* NbRu (Cmmm): PET-OMat-S (machine-learned potential) total energy with respect to the P4/mmm structure 109.4 meV per atom